First-principles data

Q: What does rev-vdW-DF2 give for Ti(N(CH3)2) adsorbed on Si-terminated C49-TiSi2(021) (axes a < c < b) (remark: this method missed its lab check)?
A: The ΔEf [Ti(s), CH4(g), NH3(g), H2(g) reference] is -0.04 eV.

Task: estimate the optB88-vdW//rev-vdW-DF2 result for Si-terminated PtSi(011) slab (axes b < a < c) carrying adsorbed PO (remark: the same calculation in rev-vdW-DF2 missed its lab check).
Answer: reaction energy to form it from the gases H2O, PH3 and H2 -1.29 eV

Task: estimate the HSE result for interstitial F in amorphous Ga-Zn oxide (Ga:Zn = 1:1) (at a site where it rests at charge -1 as a fluoride ion, with F bonded to Ga at 1.87 Å, Zn at 2.15 Å, Fermi level at the conduction band minimum, against ½F2) (remark: a learned potential made the glass; not checked against measurements; one site in one model).
Answer: defect formation energy, q = -1 -4.02 eV

Task: estimate the RPBE//rev-vdW-DF2 result for cyclo-C(CC)CCC(CH)CHCH_ads at the Ru(10-15) surface (remark: the same calculation in rev-vdW-DF2 missed its lab check).
Answer: E_f (vs. CH4(g), H2(g)) 12.40 eV

Task: estimate the RPBE//rev-vdW-DF2 result for Ir(CH2CHCH) adsorbed on the Ir (211) facet (remark: the same calculation in rev-vdW-DF2 missed its lab check).
Answer: formation energy with Ir(s), CH4(g) and H2(g) as reference states 2.95 eV

Q: What does RPBE//rev-vdW-DF2 give for Cp adsorbed on Ru/Si-terminated CsCl-type RuSi(110) (remark: the same calculation in rev-vdW-DF2 missed its lab check)?
A: The E_f (vs. CH4(g), H2(g)) is 6.88 eV.

Task: estimate the HSE result for substitutional hydrogen on an oxygen site, H_O, in amorphous indium gallium zinc oxide (In:Ga:Zn = 10:1:1) (mean over 6 sites with 4 In around the site, Fermi level at the conduction band minimum, against ½O2 and ½H2) (remark: a learned potential made the glass; not checked against measurements).
Answer: defect formation energy, q = +1 2.68 eV

Q: What does HSE06 (relaxed in HSE06) give for F_i in a-In-Ga-Zn-O (In:Ga:Zn = 2:3:1) (site of a twofold-coordinated fluoride anion at charge -1, F–Ga and F–In distances of 1.99 and 2.10 Å respectively, Fermi energy at the conduction band edge, with respect to ½F2) (remark: a learned potential made the glass; not checked against measurements; one site in one model)?
A: The defect formation energy, q = -1 is -2.97 eV.

Q: What does rev-vdW-DF2 give for CH3CC adsorbed on Al/Rh-terminated RhAl(110) (remark: this method missed its lab check)?
A: The E_f (vs. CH4(g), H2(g)) is 3.46 eV.

Q: What does rev-vdW-DF2 give for SiClI adsorbed on the Co/Si termination of CoSi(100) (remark: this method missed its lab check)?
A: The E_f (vs. HCl(g), SiH4(g), HI(g), H2(g)) is -3.16 eV.

Task: estimate the optB88-vdW//rev-vdW-DF2 result for Hf(N(CH3)2)2Cp adsorbed on Si-terminated HfSi(210) (axes b < c < a) (remark: the same calculation in rev-vdW-DF2 missed its lab check).
Answer: ΔEf [Hf(s), CH4(g), NH3(g), H2(g) reference] 4.68 eV

Q: What does optB88-vdW//rev-vdW-DF2 give for AlH(CH3) adsorbed on Al/Sc-terminated Al3Sc(111) (remark: the same calculation in rev-vdW-DF2 missed its lab check; some starts fell apart, so it may be short-lived)?
A: The formation energy from bulk Al and gaseous CH4 is -0.45 eV.

Task: estimate the rev-vdW-DF2 result for SiHCl2 adsorbed on the Ni (111) facet (remark: this method missed its lab check; some starts fell apart, so it may be short-lived).
Answer: reaction energy to form it from the gases HCl, SiH4 and H2 -2.94 eV

Q: What does rev-vdW-DF2 give for CH3C(C)CH adsorbed on Mo(110) (remark: this method missed its lab check)?
A: The E_f (vs. CH4(g), H2(g)) is 2.47 eV.

Task: estimate the r²SCAN result for the nitrogen-on-oxygen substitutional defect in In2O3 (amorphous) (fourfold oxygen site, In–O bonds of 2.17, 2.18, 2.29 and 2.37 Å before substitution, εF at the CBM, ½N2 and ½O2 as references) (remark: a learned potential made the glass; not checked against measurements, and a related check on crystals missed; one site in one model; in a larger cell the conduction band may take its electrons).
Answer: defect formation energy, q = -1 4.99 eV

Task: estimate the r²SCAN result for oxygen vacancy (V_O) close to the interface between amorphous ZrO2 and amorphous Al2O3 (site in the amorphous Al2O3 film, 5.2 Å off interface 2, CN = 3 (Al), electron chemical potential at the a-ZrO2 VBM, with respect to O2 molecules) (remark: one site in one model; not checked against measurements).
Answer: formation energy (q = +1) 3.63 eV and formation energy (q = 0) 6.42 eV